{"compound": "amorphous 45.4La2O3–46.2SiO2–8.5Al2O3 (mol%)", "method": "r2SCAN", "remark": "a learned potential made the glass", "zero-frequency dielectric constant": 16.3}